Computed values

r²SCAN predicts that an O atom (bonded to 3 In at 2.09 to 2.25 Å) in amorphous In2O3 (a-In2O3) (defect-free, quenched sample 1) (remark: such values missed their lab check; a learned potential made the glass) has a ¹⁷O quadrupole coupling C_Q (eQV_zz/h) of 4.96 MHz and a quadrupolar asymmetry parameter ηQ of 0.83.
transition-state theory on rev-vdW-DF2//r2SCAN+rVV10 gives the reaction Ru(EtCp)2 → Ru(EtCp)* + EtCp* (Ru(EtCp)2 = bis(ethylcyclopentadienyl)ruthenium) at a full inhibitor layer of iodoethane (bound by EtI → C2H5* + I*; 2.7 per nm²), less one molecule per cell, on bare Cu(111) slab (1.48 nm² cell, gas at 10 Pa) (remark: not checked against measurements; an unconfirmed saddle; the inhibitors move aside, over an unknown barrier; with estimated vibrations) a log10 of net reaction events per site per second at 150 °C, disregarding competing reactions of -18.0, a log10 of net reaction events per site per second at 250 °C, disregarding competing reactions of -14.8 and a log10 of net reaction events per site per second at 350 °C, disregarding competing reactions of -13.9.
GGA-PBEsol predicts that polar orthorhombic (Pca21) ZrO2 with Lu on 6.25% of the cation sites and compensating vacancies on 1.56% of the O sites ((111) film at 0% biaxial strain, one quasi-random Zr30Lu2O63 cell) (remark: not checked against measurements) has an average low-frequency dielectric constant at constant strain of 26.2, an out-of-plane static dielectric constant at fixed strain of 25.8, a one third of the trace of the optical dielectric tensor of 5.43, a static relative permittivity εr along the long axis a at constant strain of 22.2, a static relative permittivity εr along the b axis at constant strain of 28.0 and a static dielectric constant along the polar c axis at fixed strain of 28.2.
HSE predicts that the point defect As_i in o-hafnium(IV) oxide (#29) (remark: the guest may have taken a host atom's site) has a nearest-neighbour As–Hf distance, charge state -3 of 2.46 Å.
DD-r2SCAN predicts that P on Si's site next to interstitial H in β-Si3N4 (P63/m) (in its lowest form at each charge) (remark: not checked against measurements) has a (0/-2) defect level above the top of the valence band of 4.93 eV, a pressure coefficient of ε(0/-2) − EV of 14 meV/GPa and a pressure coefficient of EC − ε(0/-2) of 1 meV/GPa.
scalar-relativistic r2SCAN gives a neutral C atom interacting with a neutral Cs atom in vacuum (lowest electronic state found, the interaction energy over the bare nuclei's repulsion) (remark: not checked against measurements) a screening function of the repulsive pair potential at 1.6 Å of 0.00126, a screening function of the repulsive pair potential at 1.8 Å of 0.000321, a screening function of the repulsive pair potential at 2 Å of -0.000246 and a screening function of the repulsive pair potential at 2.2 Å of -0.000802.
HSE gives an N atom (bonded to 1 F at 1.43 Å and 2 Si at 1.71 to 1.73 Å; bonded to the added F; 0.7 Å into the amorphous Si3N4 from the interface) at an N dangling bond (backed by two Si) with added F (charge 0; at the interface) in a stack of Si3N4/Si(001) stack (remark: one small model of the interface) an IAO partial charge on N in the ground state of -0.57 e.
optB88-vdW//rev-vdW-DF2 gives the reaction cyclo[C(CHCH2)CCCHCH]* → cyclo[C(CHCH)CCCHCH]* + H* on Si-terminated NiSi2(111) (remark: the same calculation in rev-vdW-DF2 missed its lab check) an ETS − EIS, with the adsorbed reactant as initial state of 1.22 eV.
LAK on r2SCAN geometries gives an O atom (neighbours Ga at 1.88 Å (which has 4 O), Ga at 1.91 Å (4 O), In at 2.29 Å (5 O); 2.28 Å from the defect) at an O vacancy (charge +2; the missing O was bonded to 2 In and 1 Ga; nearest metals In at 1.9 Å, In at 2.5 Å, Ga at 2.7 Å, Ga at 3.4 Å and In at 3.8 Å) in amorphous InGaZnO4 with a low mass density of 4.75 g cm⁻³ (remark: such values missed their lab check; a learned potential made the glass) a ¹⁷O quadrupole coupling C_Q (eQV_zz/h) of 6.34 MHz and a quadrupolar asymmetry parameter ηQ of 0.58.
r²SCAN predicts that an In atom (bonded to 6 O; 3.23 Å from the defect) at an O vacancy holding one H (charge +1; as H on metal; the missing O was bonded to 1 In and 2 Ga; nearest metals Ga at 1.8 Å, In at 2.0 Å, Ga at 2.7 Å, Ga at 3.0 Å and In at 3.2 Å) in indium gallium oxide (amorphous, 1 In per 1 Ga) (remark: not checked against measurements; a learned potential made the glass; without the cell's charged background, about 0.2 eV higher per unit of positive charge; with the core hole its sign may differ) has an initial-state contribution to the In 1s binding energy shift from the average over In atoms in the defect-free film of -0.10 eV and an In 1s binding energy shift without final-state effects, relative to the same atom in the absence of the defect of -0.01 eV.
scalar-relativistic LDA gives a neutral Mn atom interacting with a neutral Ni atom in vacuum (lowest electronic state found, classical scattering by the repulsive part of the potential, by centre-of-mass energy) (remark: not checked against measurements) a transport cross section at 100 eV of 3.01 Å², a transport cross section at 300 eV of 1.90 Å², a transport cross section at 1000 eV of 1.03 Å² and a transport cross section at 3000 eV of 0.549 Å².
HSE06 on r2SCAN+rVV10 geometries gives Ce-substituted Pca2₁ HfO2, 6.25% of cation sites (clamped to the polar phase's (111) plane at -1% biaxial strain, in its own lowest orientation, one quasi-random Hf30Ce2O64 cell) (remark: not checked against measurements) a HOMO energy relative to the polar Pca2_1 film, anion-aligned of 0.00 eV and a CBO with respect to the polar Pca21 film, aligned at the anions of 0.00 eV.